Calculated properties

When the gas-phase reaction WF2Cl4 → WF2Cl3 + Cl is calculated with ωB97M(2)//PBE0-D3(BJ), the bond dissociation enthalpy (BDE) at 298 K is 234.0 kJ/mol.

When the gas-phase reaction HfCp2(NH2)2 → HfCp2(NH2) + NH2 is calculated with CCSD(T)//PBE0-D3(BJ) (remark: not checked against measurements), the bond dissociation enthalpy (BDE) at 298 K is 363.1 kJ/mol.

We ran ωB97M-V//PBE0-D3(BJ) on the gas-phase reaction Mo(NEtMe)6 → Mo(NEtMe)5 + NEtMe (remark: not checked against measurements; the functionals disagree widely) and found that its bond dissociation enthalpy (BDE) at 298 K is 108.9 kJ/mol, its reaction free energy at 298 K and 1 bar is 33 kJ/mol, its reaction free energy at 500 K and 1 bar is -17 kJ/mol and its reaction free energy at 700 K and 1 bar is -65 kJ/mol.

We ran r2SCAN-D4//PBE0-D3(BJ) on the gas-phase reaction BiCl2(NHtBu) → BiCl2 + NHtBu (remark: not checked against measurements) and found that its bond dissociation enthalpy (BDE) at 298 K is 203.6 kJ/mol.

We ran CCSD(T)//PBE0-D3(BJ) on the gas-phase reaction Ru(dmpd)2 → Ru(dmpd) + dmpd (dmpd: 2,4-dimethylpentadienyl) (remark: not checked against measurements) and found that its bond dissociation enthalpy (BDE) at 298 K is 497.2 kJ/mol.

When the gas-phase reaction BBr3(NMe3) → BBr3 + NMe3 is calculated with r2SCAN-D4//PBE0-D3(BJ) (remark: this method missed its lab check), the bond dissociation enthalpy (BDE) at 298 K is 124.5 kJ/mol.

When the gas-phase reaction Zr(OMe)3(OEt) → Zr(OMe)3 + OEt is calculated with r2SCAN-D4//PBE0-D3(BJ) (remark: not checked against measurements), the bond dissociation enthalpy (BDE) at 298 K is 443.1 kJ/mol.

We ran ωB97M-V//PBE0-D3(BJ) on the gas-phase reaction Ni(CO)3(PH3) → Ni(CO)2(PH3) + CO (remark: this method missed its lab check; unsure, as CCSD(T) disagrees) and found that its bond dissociation enthalpy (BDE) at 298 K is 102.9 kJ/mol, its reaction free energy at 298 K and 1 bar is 54 kJ/mol, its reaction free energy at 500 K and 1 bar is 20 kJ/mol and its reaction free energy at 700 K and 1 bar is -14 kJ/mol.

We ran ωB97M-V//PBE0-D3(BJ) on the gas-phase reaction Mo(OH)6 → Mo(OH)5 + OH (remark: not checked against measurements) and found that its bond dissociation enthalpy (BDE) at 298 K is 199.5 kJ/mol, its reaction free energy at 298 K and 1 bar is 144 kJ/mol, its reaction free energy at 500 K and 1 bar is 108 kJ/mol and its reaction free energy at 700 K and 1 bar is 72 kJ/mol.

When the gas-phase reaction BCl(NH2)2 → B(NH2)2 + Cl is calculated with CCSD(T)//PBE0-D3(BJ) (remark: not checked against measurements), the bond dissociation enthalpy (BDE) at 298 K is 512.4 kJ/mol.

We ran ωB97M-V//PBE0-D3(BJ) on the gas-phase reaction HfEt(NMe2)3 → Hf(NMe2)3 + Et (remark: not checked against measurements) and found that its bond dissociation enthalpy (BDE) at 298 K is 315.4 kJ/mol, its reaction free energy at 298 K and 1 bar is 261 kJ/mol, its reaction free energy at 500 K and 1 bar is 223 kJ/mol and its reaction free energy at 700 K and 1 bar is 186 kJ/mol.

We ran ωB97M(2)//PBE0-D3(BJ) on the gas-phase reaction ZnI → Zn + I and found that its bond dissociation enthalpy (BDE) at 298 K is 105.9 kJ/mol.

When the gas-phase reaction Sn(tBu)Cl3 → SnCl3 + tBu is calculated with ωB97M-V//PBE0-D3(BJ), the bond dissociation enthalpy (BDE) at 298 K is 256.9 kJ/mol, the reaction free energy at 298 K and 1 bar is 196 kJ/mol, the reaction free energy at 500 K and 1 bar is 153 kJ/mol and the reaction free energy at 700 K and 1 bar is 111 kJ/mol.

When the gas-phase reaction Ti(NMe2)3(OH) → Ti(NMe2)3 + OH is calculated with CCSD(T)//PBE0-D3(BJ) (remark: not checked against measurements), the bond dissociation enthalpy (BDE) at 298 K is 496.6 kJ/mol.

When the gas-phase reaction NbI2 → NbI + I is calculated with ωB97M(2)//PBE0-D3(BJ) (remark: not checked against measurements), the bond dissociation enthalpy (BDE) at 298 K is 356.6 kJ/mol.

When the gas-phase reaction Zr(NMe2)3(OH) → Zr(NMe2)3 + OH is calculated with CCSD(T)//PBE0-D3(BJ) (remark: not checked against measurements), the bond dissociation enthalpy (BDE) at 298 K is 528.6 kJ/mol.